crystal; symmetry; case; functional; remark; result
N5Ta3; Cmcm, No. 63; palladium at an interstitial site (Pd(i)); DD-RSH-CAM; "a lower state may be missing; a charge may not be stable; this method missed its lab check on levels"; "zero-phonon energy for hole capture at a centre of charge +1 1.30 eV; Franck–Condon shift for hole capture at charge +1 0.83 eV; avg. phonon energy (h⁺ capture at q = +1) 48 meV; Huang–Rhys factor (lower bound) for hole capture in the +1 charge state 17.2; classical barrier for nonradiative hole capture in charge state +1 0.07 eV"
ordered Mg0.5Zn0.5O; Pmc2_1, No. 26; rhenium-for-magnesium substitution (Re(Mg)), an ordered alloy; r2SCAN with HSE06 band edges; an unsure finite-size correction; "zero-phonon energy for hole capture at a centre of charge +2 2.01 eV; Franck–Condon shift for hole capture at charge +2 0.97 eV; avg. phonon energy (h⁺ capture at q = +2) 70 meV; Huang–Rhys factor (lower bound) for hole capture in the +2 charge state 13.8; classical barrier for nonradiative hole capture in charge state +2 0.28 eV; emission bandwidth at 300 K for hole capture by a center of charge +2 0.65 eV"
ordered In0.25Al0.75As; P-43m, No. 215; lead-for-indium substitution (Pb(In)), an ordered alloy; HSE; this method missed its lab check on levels; "zero-phonon energy for hole capture at a centre of charge 0 1.52 eV; Franck–Condon shift for hole capture at charge 0 0.21 eV; avg. phonon energy (h⁺ capture at q = 0) 29 meV; Huang–Rhys factor (lower bound) for hole capture in the 0 charge state 7.2; classical barrier for nonradiative hole capture in charge state 0 2.06 eV; emission peak energy for radiative hole capture in charge state 0 1.31 eV"
Cu2O; Pn-3m; Pb on Cu's site; HSE; -; "zero-phonon energy for hole capture at a centre of charge 0 1.35 eV; Franck–Condon shift for hole capture at charge 0 0.14 eV; avg. phonon energy (h⁺ capture at q = 0) 50 meV; classical barrier for nonradiative hole capture in charge state 0 2.68 eV; emission peak energy for radiative hole capture in charge state 0 1.21 eV; emission bandwidth at 300 K for hole capture by a center of charge 0 0.23 eV"
ordered AlSb0.125As0.875; F-43m, No. 216; vanadium-for-aluminum substitution, an ordered alloy, on the 16e site with 3 As + 1 Sb neighbours at a mean 2.49 Å; DD-RSH-CAM; this method missed its lab check on levels; "zero-phonon energy for hole capture at a centre of charge -1 1.35 eV; Franck–Condon shift for hole capture at charge -1 0.24 eV; avg. phonon energy (h⁺ capture at q = -1) 30 meV; Huang–Rhys factor (lower bound) for hole capture in the -1 charge state 8.0; classical barrier for nonradiative hole capture in charge state -1 1.30 eV; emission peak energy for radiative hole capture in charge state -1 1.11 eV"
ordered Ga0.25Al0.75P; P-43m, No. 215; ruthenium at an interstitial site (Ru(i)), an ordered alloy; HSE; "a lower state may be missing; this method missed its lab check on levels"; "zero-phonon energy for hole capture at a centre of charge 0 1.30 eV; Franck–Condon shift for hole capture at charge 0 0.23 eV; avg. phonon energy (h⁺ capture at q = 0) 38 meV; Huang–Rhys factor (lower bound) for hole capture in the 0 charge state 6.1; classical barrier for nonradiative hole capture in charge state 0 1.24 eV; emission peak energy for radiative hole capture in charge state 0 1.07 eV"
ordered Mg0.75Cd0.25Te; P-43m, No. 215; antimony-for-magnesium substitution (Sb(Mg)), an ordered alloy; DD-RSH-CAM; -; "zero-phonon energy for hole capture at a centre of charge 0 2.02 eV; Franck–Condon shift for hole capture at charge 0 0.84 eV; avg. phonon energy (h⁺ capture at q = 0) 12 meV; Huang–Rhys factor (lower bound) for hole capture in the 0 charge state 69.1; classical barrier for nonradiative hole capture in charge state 0 0.41 eV; emission peak energy for radiative hole capture in charge state 0 1.17 eV"
ordered AlSb0.5As0.5; P-4m2, No. 115; lithium-for-aluminum substitution (Li(Al)), an ordered alloy; HSE; may be too deep; "zero-phonon energy for hole capture at a centre of charge -2 0.71 eV; Franck–Condon shift for hole capture at charge -2 0.19 eV; avg. phonon energy (h⁺ capture at q = -2) 37 meV; Huang–Rhys factor (lower bound) for hole capture in the -2 charge state 5.2; classical barrier for nonradiative hole capture in charge state -2 0.35 eV; emission peak energy for radiative hole capture in charge state -2 0.52 eV"
ceria (CeO2); Fm-3m; Cd on Ce's site; HSE; -; "ZPL position for electron capture by a center of charge +1 2.42 eV; Franck–Condon relaxation energy on electron trapping by the +1 charge state 1.14 eV; mean phonon energy of the q → q − 1 electron-capture transition with q = +1 90 meV; HR factor S, lower limit (e⁻ capture, charge state +1) 12.7; classical electron capture barrier ΔE_b (initial charge +1) 0.36 eV; PL peak position for radiative electron capture by the +1 charge state 1.28 eV"
ordered Ga0.875Al0.125As; F-43m, No. 216; ruthenium-for-gallium substitution (Ru(Ga)), an ordered alloy, on the 4a site with 4 As neighbours at a mean 2.46 Å; r2SCAN with HSE06 band edges; -; ZPL position for electron capture by a center of charge +1 0.75 eV
InAl3P4; P-43m; Sb on Al's site, an ordered alloy; DD-RSH-CAM; -; "zero-phonon energy for hole capture at a centre of charge +1 1.28 eV; Franck–Condon shift for hole capture at charge +1 0.30 eV; avg. phonon energy (h⁺ capture at q = +1) 38 meV; Huang–Rhys factor (lower bound) for hole capture in the +1 charge state 7.8; classical barrier for nonradiative hole capture in charge state +1 0.81 eV; emission peak energy for radiative hole capture in charge state +1 0.98 eV"
sphalerite (SZn); -; ruthenium at an interstitial site (Ru(i)); r2SCAN with HSE06 band edges; a lower state may be missing; "ZPL position for electron capture by a center of charge +2 2.06 eV; Franck–Condon relaxation energy on electron trapping by the +2 charge state 0.54 eV; mean phonon energy of the q → q − 1 electron-capture transition with q = +2 27 meV; HR factor S, lower limit (e⁻ capture, charge state +2) 20.1; classical electron capture barrier ΔE_b (initial charge +2) 1.08 eV; FWHM at 300 K of the luminescence from electron capture by a centre of charge +2 0.41 eV"
hexagonal MoTe2; -; iridium-for-molybdenum substitution (Ir(Mo)); r2SCAN+rVV10 with HSE06 band edges; -; "ZPL position for electron capture by a center of charge +1 0.62 eV; Franck–Condon relaxation energy on electron trapping by the +1 charge state 0.08 eV; FWHM at 300 K of the luminescence from electron capture by a centre of charge +1 0.15 eV"
ordered Hf0.5Zr0.5O2; Cmmm, No. 65; platinum-for-zirconium substitution (Pt(Zr)); DD-RSH-CAM; a charge may not be stable; "zero-phonon energy for hole capture at a centre of charge -1 3.86 eV; Franck–Condon shift for hole capture at charge -1 1.78 eV; avg. phonon energy (h⁺ capture at q = -1) 59 meV; Huang–Rhys factor (lower bound) for hole capture in the -1 charge state 30.3; classical barrier for nonradiative hole capture in charge state -1 0.61 eV; emission peak energy for radiative hole capture in charge state -1 2.08 eV"
Zn4SeS3; P-43m; Bi on Zn's site, an ordered alloy; r2SCAN with HSE06 band edges + a polaron self-interaction correction; -; "zero-phonon energy for hole capture at a centre of charge 0 2.08 eV; Franck–Condon shift for hole capture at charge 0 0.57 eV; avg. phonon energy (h⁺ capture at q = 0) 19 meV; Huang–Rhys factor (lower bound) for hole capture in the 0 charge state 30.8; classical barrier for nonradiative hole capture in charge state 0 0.99 eV; emission bandwidth at 300 K for hole capture by a center of charge 0 0.41 eV"
luzonite Ga0.75Al0.25As; -; manganese at an interstitial site (Mn(i)), an ordered alloy; HSE; "a lower state may be missing; this method missed its lab check on levels"; "zero-phonon energy for hole capture at a centre of charge +1 1.25 eV; Franck–Condon shift for hole capture at charge +1 0.57 eV; emission peak energy for radiative hole capture in charge state +1 0.67 eV; emission bandwidth at 300 K for hole capture by a center of charge +1 0.42 eV"
alpha-BeO; -; cerium-for-beryllium substitution (Ce(Be)); DD-RSH-CAM; not checked against measurements; "ZPL position for electron capture by a center of charge +2 7.45 eV; Franck–Condon relaxation energy on electron trapping by the +2 charge state 1.21 eV; mean phonon energy of the q → q − 1 electron-capture transition with q = +2 108 meV; HR factor S, lower limit (e⁻ capture, charge state +2) 11.2; classical electron capture barrier ΔE_b (initial charge +2) 8.01 eV; PL peak position for radiative electron capture by the +2 charge state 6.23 eV"
ordered Ga0.75Al0.25P; P-43m, No. 215; tungsten-for-aluminum substitution (W(Al)), an ordered alloy; r2SCAN with HSE06 band edges; -; "zero-phonon energy for hole capture at a centre of charge 0 1.18 eV; Franck–Condon shift for hole capture at charge 0 0.08 eV; emission bandwidth at 300 K for hole capture by a center of charge 0 0.15 eV"
CN4Si2; Aea2, No. 41; tantalum at an interstitial site (Ta(i)); r2SCAN with HSE06 band edges + a polaron self-interaction correction; a lower state may be missing; "ZPL position for electron capture by a center of charge 0 2.76 eV; Franck–Condon relaxation energy on electron trapping by the 0 charge state 0.81 eV; mean phonon energy of the q → q − 1 electron-capture transition with q = 0 97 meV; HR factor S, lower limit (e⁻ capture, charge state 0) 8.3; classical electron capture barrier ΔE_b (initial charge 0) 1.17 eV; FWHM at 300 K of the luminescence from electron capture by a centre of charge 0 0.68 eV"
Aurivillius-phase Bi2O9SrTa2; Cmc2_1, No. 36; indium-for-bismuth substitution (In(Bi)); r2SCAN with HSE06 band edges; a lower state may be missing; "zero-phonon energy for hole capture at a centre of charge -2 3.24 eV; Franck–Condon shift for hole capture at charge -2 1.31 eV; avg. phonon energy (h⁺ capture at q = -2) 41 meV; Huang–Rhys factor (lower bound) for hole capture in the -2 charge state 31.8; classical barrier for nonradiative hole capture in charge state -2 0.72 eV; emission bandwidth at 300 K for hole capture by a center of charge -2 0.67 eV"
rhombohedral BaO3Ti; -; nickel at an interstitial site (Ni(i)); DD-RSH-CAM; "a lower state may be missing; this method missed its lab check on levels"; "zero-phonon energy for hole capture at a centre of charge +1 3.33 eV; Franck–Condon shift for hole capture at charge +1 1.63 eV; avg. phonon energy (h⁺ capture at q = +1) 64 meV; Huang–Rhys factor (lower bound) for hole capture in the +1 charge state 25.3; classical barrier for nonradiative hole capture in charge state +1 0.44 eV; emission peak energy for radiative hole capture in charge state +1 1.69 eV"
zinc-blende GaP; -; manganese at an interstitial site (Mn(i)); HSE; "a lower state may be missing; this method missed its lab check on levels"; "zero-phonon energy for hole capture at a centre of charge +1 1.26 eV; Franck–Condon shift for hole capture at charge +1 0.20 eV; avg. phonon energy (h⁺ capture at q = +1) 31 meV; Huang–Rhys factor (lower bound) for hole capture in the +1 charge state 6.6; classical barrier for nonradiative hole capture in charge state +1 1.37 eV; emission peak energy for radiative hole capture in charge state +1 1.06 eV"
ordered Mg0.5Zn0.5Se; P-4m2, No. 115; arsenic-for-zinc substitution (As(Zn)), an ordered alloy; DD-RSH-CAM; -; "zero-phonon energy for hole capture at a centre of charge 0 2.30 eV; Franck–Condon shift for hole capture at charge 0 1.07 eV; avg. phonon energy (h⁺ capture at q = 0) 17 meV; Huang–Rhys factor (lower bound) for hole capture in the 0 charge state 62.6; classical barrier for nonradiative hole capture in charge state 0 0.36 eV; emission peak energy for radiative hole capture in charge state 0 1.24 eV"
wurtzite CdSe; P6_3mc, No. 186; palladium-for-cadmium substitution (Pd(Cd)); DD-RSH-CAM; -; zero-phonon energy for hole capture at a centre of charge -1 1.39 eV
ordered Mg0.125Zn0.875Se; F-43m, No. 216; palladium at an interstitial site (Pd(i)), an ordered alloy; DD-RSH-CAM; "a lower state may be missing; this method missed its lab check on levels"; "ZPL position for electron capture by a center of charge +1 1.85 eV; Franck–Condon relaxation energy on electron trapping by the +1 charge state 0.46 eV; PL peak position for radiative electron capture by the +1 charge state 1.38 eV; FWHM at 300 K of the luminescence from electron capture by a centre of charge +1 0.37 eV"
O6Pb2TiZr; R3m, No. 160; rhenium-for-titanium substitution (Re(Ti)); DD-RSH-CAM; a charge may not be stable; "ZPL position for electron capture by a center of charge +1 2.26 eV; Franck–Condon relaxation energy on electron trapping by the +1 charge state 0.95 eV; mean phonon energy of the q → q − 1 electron-capture transition with q = +1 81 meV; HR factor S, lower limit (e⁻ capture, charge state +1) 11.7; classical electron capture barrier ΔE_b (initial charge +1) 0.45 eV; PL peak position for radiative electron capture by the +1 charge state 1.30 eV"
t-HfO2; -; silver-for-hafnium substitution (Ag(Hf)); DD-RSH-CAM; -; "ZPL position for electron capture by a center of charge -2 4.58 eV; Franck–Condon relaxation energy on electron trapping by the -2 charge state 1.54 eV; mean phonon energy of the q → q − 1 electron-capture transition with q = -2 57 meV; HR factor S, lower limit (e⁻ capture, charge state -2) 26.9; classical electron capture barrier ΔE_b (initial charge -2) 1.50 eV; PL peak position for radiative electron capture by the -2 charge state 3.04 eV"
cubic Dy2O3; -; vanadium-for-dysprosium substitution, on the 24d site with 6 O neighbours at a mean 2.28 Å; HSE; this method missed its lab check on levels; "ZPL position for electron capture by a center of charge +1 2.77 eV; Franck–Condon relaxation energy on electron trapping by the +1 charge state 1.38 eV; mean phonon energy of the q → q − 1 electron-capture transition with q = +1 73 meV; HR factor S, lower limit (e⁻ capture, charge state +1) 19.0; classical electron capture barrier ΔE_b (initial charge +1) 0.35 eV; PL peak position for radiative electron capture by the +1 charge state 1.38 eV"
tetragonal O3PbTi; -; bromine-for-oxygen substitution (Br(O)), on the 1b site with 1 Ti neighbours at a mean 1.76 Å; DD-RSH-CAM; this method missed its lab check on levels; "zero-phonon energy for hole capture at a centre of charge 0 2.40 eV; Franck–Condon shift for hole capture at charge 0 0.96 eV; avg. phonon energy (h⁺ capture at q = 0) 84 meV; Huang–Rhys factor (lower bound) for hole capture in the 0 charge state 11.5; classical barrier for nonradiative hole capture in charge state 0 0.53 eV; emission peak energy for radiative hole capture in charge state 0 1.43 eV"
rutile O2Sn; P4_2/mnm, No. 136; platinum-for-tin substitution (Pt(Sn)); HSE; -; "ZPL position for electron capture by a center of charge +1 2.04 eV; Franck–Condon relaxation energy on electron trapping by the +1 charge state 0.71 eV; mean phonon energy of the q → q − 1 electron-capture transition with q = +1 83 meV; HR factor S, lower limit (e⁻ capture, charge state +1) 8.6; classical electron capture barrier ΔE_b (initial charge +1) 0.62 eV; PL peak position for radiative electron capture by the +1 charge state 1.33 eV"
Al2MgO4 spinel; Fd-3m, No. 227; gadolinium-for-magnesium substitution (Gd(Mg)); r2SCAN with HSE06 band edges + a polaron self-interaction correction; this method missed its lab check on levels; "zero-phonon energy for hole capture at a centre of charge 0 6.83 eV; Franck–Condon shift for hole capture at charge 0 1.22 eV; avg. phonon energy (h⁺ capture at q = 0) 72 meV; Huang–Rhys factor (lower bound) for hole capture in the 0 charge state 17.1; classical barrier for nonradiative hole capture in charge state 0 6.40 eV; emission bandwidth at 300 K for hole capture by a center of charge 0 0.74 eV"
zircon (O4SiZr); -; nickel-for-silicon substitution (Ni(Si)); DD-RSH-CAM; this method missed its lab check on levels; "zero-phonon energy for hole capture at a centre of charge -2 4.11 eV; Franck–Condon shift for hole capture at charge -2 1.22 eV; avg. phonon energy (h⁺ capture at q = -2) 88 meV; Huang–Rhys factor (lower bound) for hole capture in the -2 charge state 13.9; classical barrier for nonradiative hole capture in charge state -2 1.72 eV; emission peak energy for radiative hole capture in charge state -2 2.90 eV"